compound & symmetry & system & functional & remark & E$_{form}$ [eV] \\
\hline
ZrTi$_{3}$O$_{8}$ & P$\bar{4}$m2 & neutral vacancy on the titanium sublattice (site 1 of 2), 48-atom cell, chemical potentials of the pure elements & GGA-PBEsol & - & 16.23 \\
Pd$_{2}$AuZn$_{3}$ & P4/mmm & neutral palladium-on-gold antisite, 24-atom cell, chemical potentials of the pure elements & DFT-LDA & doubtful: it includes the strain energy of another functional's geometry & -0.57 \\
Pd$_{6}$Ge$_{2}$S & P31m & neutral vacancy on the palladium sublattice (4-fold site), 27-atom cell, chemical potentials of the pure elements & HSE & doubtful: it includes the strain energy of another functional's geometry & 1.06 \\
ScVP$_{2}$O$_{8}$ & C2/m & neutral vanadium self-interstitial, 36-atom cell, chemical potentials of the pure elements & r2SCAN+D3(BJ) & - & 0.24 \\
MgCo$_{2}$BiO$_{6}$ & R3 & neutral vacancy on the cobalt sublattice (site 1 of 2), 40-atom cell, chemical potentials of the pure elements & HSE & doubtful: it includes the strain energy of another functional's geometry & 3.43 \\
In$_{5}$Ga$_{2}$P$_{4}$As$_{3}$ & Cm & neutral vacancy on the arsenic sublattice (site 3 of 3), 42-atom cell, chemical potentials of the pure elements & r²SCAN & doubtful & 2.54 \\
orthorhombic perovskite ScVO$_{3}$ & - & neutral fluorine at an interstitial site, 40-atom cell, chemical potentials of the pure elements & r2SCAN+rVV10 & doubtful: it includes the strain energy of another functional's geometry & -1.73 \\
Ba$_{8}$Pt$_{2}$Pd$_{3}$ & C2/m & neutral platinum-on-palladium antisite (site 2 of 2), 26-atom cell, chemical potentials of the pure elements & r²SCAN & - & -0.76 \\
Ti$_{3}$RuPd$_{4}$ & P4/mmm & neutral titanium-on-ruthenium antisite, 32-atom cell, chemical potentials of the pure elements & HSE & doubtful: it includes the strain energy of another functional's geometry & 1.92 \\
Ga$_{5}$AlAs$_{2}$Sb$_{4}$ & Cm & neutral hydrogen at an interstitial site, 36-atom cell, chemical potentials of the pure elements & r2SCAN+D4 & - & 1.27 \\
InAl3B2P6 & P1 & neutral B vacancy (site 2 of 2), 24-atom cell, from the pure elements & GGA-PBEsol & - & 0.62 \\
Rb$_{4}$Fe$_{2}$S$_{5}$ & P$\bar{1}$ & neutral vacancy on the rubidium sublattice (next to 6 S), 44-atom cell, chemical potentials of the pure elements & SevenNet-0 (machine-learned potential) & not the ground state; doubtful: it relaxed to a cell whose proportions differ from the given one's by over 8% & 1.92 \\
SrMgAlSn2 & I-4m2 & neutral N interstitial, 45-atom cell, from the pure elements & r²SCAN & - & -0.26 \\
La$_{2}$HfO$_{5}$ & Cmcm & neutral lanthanum-on-hafnium antisite, 48-atom cell, chemical potentials of the pure elements & HSE & doubtful: it includes the strain energy of another functional's geometry & 4.46 \\
Pb$_{4}$SnSe$_{2}$Te$_{3}$ & Imm2 & neutral vacancy on the selenium sublattice (site 1 of 2), 30-atom cell, chemical potentials of the pure elements & PET-OMat-S (machine-learned potential) & - & 2.15 \\
Nb$_{6}$Mo$_{5}$Pt & C2/m & neutral niobium-on-molybdenum antisite (site 3 of 3), 24-atom cell, chemical potentials of the pure elements & r2SCAN+SOC & doubtful: it includes the strain energy of another functional's geometry & 0.14 \\
Na$_{2}$PbGeSe$_{4}$ & Cm & neutral vacancy on the sodium sublattice, 32-atom cell, chemical potentials of the pure elements & PBEsol+D3(BJ) & doubtful: it includes the strain energy of another functional's geometry & 2.85 \\
Ta$_{5}$Nb$_{3}$C$_{2}$N$_{2}$ & P3m1 & neutral vacancy on the carbon sublattice (site 2 of 2), 48-atom cell, chemical potentials of the pure elements & HSE & doubtful: it includes the strain energy of another functional's geometry & 3.21 \\
Sc$_{2}$Rh$_{5}$P$_{2}$ & P4/mmm & neutral scandium self-interstitial, 36-atom cell, chemical potentials of the pure elements & GGA-PBEsol & - & 3.27 \\
Ba2Pd4AuGe3 & P-4m2 & neutral Pd-on-Ge antisite (4-fold site), 30-atom cell, from the pure elements & GGA-PBEsol & - & 0.16 \\
Sc$_{2}$GeO$_{5}$ & C2/c & neutral vacancy on the scandium sublattice (site 3 of 3), 48-atom cell, chemical potentials of the pure elements & OFR2 & doubtful: it includes the strain energy of another functional's geometry & 14.72 \\
Zr$_{3}$Co$_{2}$Cu$_{3}$ & P31m & neutral copper-on-zirconium antisite, 24-atom cell, chemical potentials of the pure elements & r²SCAN & - & 1.72 \\
Pt$_{7}$Ge & Fm$\bar{3}$m & neutral vacancy on the platinum sublattice (next to 12 Pt), 32-atom cell, Pt-rich growth conditions & GGA-PBEsol & - & 1.15 \\
Ti$_{2}$Mn$_{3}$Si & P6$_{3}$/mmc & neutral vacancy on the manganese sublattice, 36-atom cell, chemical potentials of the pure elements & PET-OMat-S (machine-learned potential) & - & 2.41 \\
PtAgBi6 & R-3 & neutral Bi-on-Ag antisite, 32-atom cell, from the pure elements & r²SCAN & doubtful & 0.13 \\
Au$_{2}$AgIn$_{2}$ & Pmmn & neutral vacancy on the gold sublattice (next to 2 Ag and 6 In), 30-atom cell, chemical potentials of the pure elements & vdW-DF-cx & doubtful: it includes the strain energy of another functional's geometry & 0.93 \\
Nb$_{4}$MoGe$_{3}$ & C2/c & neutral germanium-on-molybdenum antisite, 32-atom cell, chemical potentials of the pure elements & HSE & doubtful: it includes the strain energy of another functional's geometry & 1.25 \\
ScPd$_{5}$S & P4/mmm & neutral scandium self-interstitial, 28-atom cell, chemical potentials of the pure elements & r²SCAN & doubtful & -0.53 \\
Ga$_{2}$AlAs$_{3}$ & R3 & neutral vacancy on the aluminum sublattice (site 1 of 2), 48-atom cell, chemical potentials of the pure elements & GGA-PBEsol & - & 3.57 \\
V$_{2}$Pd$_{9}$Bi & P4/mmm & neutral vacancy on the palladium sublattice (site 4 of 4), 24-atom cell, chemical potentials of the pure elements & SevenNet-0 (machine-learned potential) & - & 1.04 \\
IrPt$_{2}$CuAl$_{8}$ & C222 & neutral vacancy on the platinum sublattice (next to 8 Al and 2 Ir), 36-atom cell, chemical potentials of the pure elements & PET-OMat-S (machine-learned potential) & - & 2.06 \\
La$_{10}$Sn$_{4}$O$_{3}$ & I4/mmm & neutral vacancy on the lanthanum sublattice (site 3 of 4), 34-atom cell, chemical potentials of the pure elements & GGA-PBEsol & - & 2.66 \\